Within r2SCAN+U, NaNiP3O9 (space group R3) is found to have a nearest neighbours (P–O) of 1.49 Å, a nearest neighbours (Ni–O) of 2.06 Å and a nearest neighbours (Na–O) of 2.50 Å. Within r²SCAN, SrPb (space group Cmcm) is found to have a states at the Fermi level of 0.34 per eV per atom.